{"compound": "FeCo₂Pt", "space_group": "P4/mmm", "system": "neutral Co antisite on the Pt site (Co_Pt), 32 atoms per supercell, pure elements as reference", "method": "r2SCAN+rVV10", "E_form [eV]": 0.76}
{"compound": "CdZn₇Se₂Te₆", "space_group": "Pmm2", "system": "neutral Te vacancy (V_Te) (site 3 of 4), 32 atoms per supercell, pure elements as reference", "method": "GGA-PBEsol", "E_form [eV]": 2.70}
{"compound": "montebrasite (LiHAlPO₅)", "system": "neutral Li antisite on the Al site (Li_Al) (site 1 of 2), 36 atoms per supercell, pure elements as reference", "method": "r2SCAN+rVV10", "E_form [eV]": 8.51}
{"compound": "In3Al3P5As", "space_group": "Pmm2", "system": "neutral P vacancy (site 3 of 5), 24-atom cell, from the pure elements", "method": "r²SCAN", "E_form [eV]": 4.44}